First-principles data

When wurtzite-type AlN with yttrium substituted on 8.33% of the cation sites (film orientation (0001), biaxial strain +2%, one Al₄₄Y₄N₄₈ SQS, switching path: uniform, via layered hexagonal) is calculated with r2SCAN+rVV10, the transition-state volume per cation is 19.90 Å^3, the ratio of lattice constants c/a at the transition state is 1.364 and the computed band gap (at the transition state) is 3.12 eV. When polar orthorhombic (Pca21) HfO2 with Er on 6.25% of the cation sites and compensating vacancies on 1.56% of the O sites (clamped to the polar phase's (111) plane at +2% biaxial strain, in its own lowest orientation, one quasi-random Hf30Er2O63 cell) is calculated with r2SCAN+rVV10, the crystal volume per cation-sublattice site is 34.22 Å^3 and the mean in-plane stress (tensile positive) is 6.6 GPa. We ran r2SCAN+rVV10 on wurtzite-type ZnO with beryllium substituted on 8.33% of the cation sites ((0001) film, equibiaxial strain +3%, one SQS realization (Zn₄₄Be₄O₄₈), lowest unconstrained path found for polarization switching in 48 f.u.) and found that its transition-state volume per cation is 23.08 Å^3, its ratio of lattice constants c/a at the transition state is 1.519 and its computed band gap (at the transition state) is 1.49 eV. When Cd-doped layered hexagonal ZnS (33.3% of cation sites, layers held flat) (σ = 0, single SQS configuration, Zn₃₂Cd₁₆S₄₈) is calculated with r2SCAN+rVV10, the crystal volume per cation-sublattice site is 41.86 Å^3 and the ratio of the c to the a lattice parameter is 1.421. We ran r2SCAN+rVV10 on wz-AlN:Zn,Ti with 8.33% Zn and 8.33% Ti as percentages of all cation sites (film orientation (0001), biaxial strain -3%, one Al₄₀Zn₄Ti₄N₄₈ SQS, switching path: uniform, via layered hexagonal) and found that its transition-state volume per cation is 18.71 Å^3, its ratio of lattice constants c/a at the transition state is 1.533 and its computed band gap (at the transition state) is 1.60 eV. When antipolar orthorhombic (Pbca) ZrO2 with N on 1.56% of the anion sites and H on 1.56% of the anion sites (fully relaxed Zr₃₂O₆₂NH supercell) is calculated with r2SCAN+rVV10, the crystal volume per cation-sublattice site is 33.69 Å^3. We ran r2SCAN+rVV10 on polar orthorhombic (Pca21) Hf₀.₅Zr₀.₅O₂ with Sr on 3.12% of the cation sites and compensating vacancies on 1.56% of the O sites (epitaxially strained to the (001) plane of the polar phase at +3% biaxial strain, in its own lowest-energy orientation, single Zr₁₆Hf₁₅SrO₆₃ SQS) and found that its crystal volume per cation-sublattice site is 34.94 Å^3 and its mean in-plane stress (tensile positive) is 8.1 GPa. We ran r2SCAN+rVV10 on polar orthorhombic (Pca21) ZrO2 with Mg on 6.25% of the cation sites and Nb on 12.5% of the cation sites (stress-free, one quasi-random Zr26Nb4Mg2O64 cell, uniform polarization reversal through the tetragonal structure) and found that its transition-state volume per cation is 33.65 Å^3 and its computed band gap (at the transition state) is 3.54 eV. We ran r2SCAN+rVV10 on anion-doped polar o-Hf₀.₅Zr₀.₅O₂ with 3.12% of the anion sites occupied by N and 1.56% of the O sites vacant as charge compensation ((111) layer under equibiaxial strain of -2%, one Hf₁₆Zr₁₆O₆₁N₂ special quasi-random cell, domain-wall-free polarization reversal through the tetragonal phase) (remark: the tetragonal structure is distorted) and found that its transition-state volume per cation is 33.23 Å^3 and its computed band gap (at the transition state) is 3.82 eV. When polar o-ZrO₂ co-doped on the cation sublattice with Sc (6.25%) and W (3.12%) (stress-free, single Zr₂₉Sc₂WO₆₄ special quasirandom structure, collective polarization reversal through the Pbcm intermediate with oxygen crossing the cation planes) is calculated with r2SCAN+rVV10, the transition-state volume per cation is 32.89 Å^3 and the computed band gap (at the transition state) is 2.94 eV. When wurtzite Al0.75Sc0.25N with Hf on 6.25% of the cation sites and compensating vacancies on 2.08% of the cation sites ((0001) film at 0% biaxial strain, one quasi-random Al32Sc12Hf3N48 cell, lowest unconstrained path found for polarization reversal in 48 formula units) is calculated with r2SCAN+rVV10, the transition-state volume per cation is 22.77 Å^3, the ratio of lattice constants c/a at the transition state is 1.499 and the computed band gap (at the transition state) is 2.83 eV. When polar o-HfO₂ co-doped on the cation sublattice with Y (6.25%) and Nb (6.25%) (biaxially strained (0%) (001) film, single Hf₂₈Y₂Nb₂O₆₄ SQS, coherent polarization reversal, O-crossing path through Pbcm (cation planes traversed)) is calculated with r2SCAN+rVV10, the transition-state volume per cation is 32.56 Å^3 and the computed band gap (at the transition state) is 3.71 eV. When tetragonal (P42/nmc) HfO2 with Be on 3.12% of the cation sites and compensating vacancies on 1.56% of the O sites (clamped to the polar phase's (111) plane at -2% biaxial strain, in its own lowest orientation, one quasi-random Hf31BeO63 cell) is calculated with r2SCAN+rVV10 (remark: the tetragonal cell is distorted, and is tetragonal only on average), the crystal volume per cation-sublattice site is 32.73 Å^3 and the mean in-plane stress (tensile positive) is -2.5 GPa. When wz-GaN:Ca,Ge with 4.17% Ca and 4.17% Ge as percentages of all cation sites (σ = 0, single SQS configuration, Ga₄₄Ca₂Ge₂N₄₈) is calculated with r2SCAN+rVV10, the crystal volume per cation-sublattice site is 23.02 Å^3, the ratio of the c to the a lattice parameter is 1.626 and the average internal cell parameter u, in units of c is 0.3772. We ran r2SCAN+rVV10 on polar o-ZrO₂ co-doped on the cation sublattice with Ba (6.25%) and Ta (12.5%) (σ = 0, single SQS configuration, Zr₂₆Ta₄Ba₂O₆₄) and found that its crystal volume per cation-sublattice site is 34.49 Å^3 and its average polar anion displacement relative to the fluorite structure is 0.300 Å. We ran r2SCAN+rVV10 on polar orthorhombic (Pca21) HfO₂ with Gd on 12.5% of the cation sites and compensating vacancies on 3.12% of the O sites (biaxially strained (+2%) (001) film, single Hf₂₈Gd₄O₆₂ SQS, coherent polarization reversal, O-crossing path through Pbcm (cation planes traversed)) (remark: 4f levels left out) and found that its transition-state volume per cation is 34.29 Å^3 and its computed band gap (at the transition state) is 3.75 eV.